Calculations on the aqueous [Co(C2H3N3)(H2O)5]²⁺ ion (octahedral, quartet, ligand bound by 1 ring N, protonated at ring N; ligand, in any protonation state: 1,2,3-triazole) with B3LYP-D4/C-PCM with no outer waters yield a cobalt–ring nitrogen bond length of 2.106 Å, a shortest Co–OH2 bond length of 2.121 Å and a longest Co–O(H2O) bond of 2.147 Å.
Calculations on the aqueous [Co(C3H3NS)(H2O)5]²⁺ ion (octahedral, quartet, ligand bound by 1 ring N; ligand, in any protonation state: thiazole) with B3LYP-D4/C-PCM with no outer waters yield a cobalt–ring nitrogen bond length of 2.100 Å, a shortest Co–OH2 bond length of 2.122 Å and a longest Co–O(H2O) bond of 2.145 Å.